When near-interface V_N in a SiO₂/Si₃N₄ stack (6.2 Å into the amorphous Si3N4 from interface 2, at a site bonded to 3 Si) is calculated with HSE (remark: one site in one model; a metastable level; this method missed its lab check; includes rebonding), the E − EV of amorphous Si₃N₄ for the vertical -2 → -3 transition is 4.26 eV, the energy gained by relaxing the defect in charge state -3 from the geometry of charge state -2 is 1.03 eV, the E − EV of amorphous Si₃N₄ for the vertical -3 → -2 transition is 2.23 eV, the energy gained by relaxing the defect in charge state -2 from the geometry of charge state -3 is 1.00 eV and the mass-weighted atomic displacement on charge capture or emission, ΔQ (-2/-3) is 2.8 amu^½ Å.